DFT results

Crystal & Symmetry & Method & Remark & Excess enthalpy over a mechanical mixture of I-4m2 Cs$_{2}$NO$_{8}$I and I-4m2 K$_{2}$NO$_{8}$I [meV per atom] \\
\hline
CsKNO$_{8}$I & I-4m2 & r2SCAN & doubtful: it includes the strain energy of another functional's geometry & -3.197 \\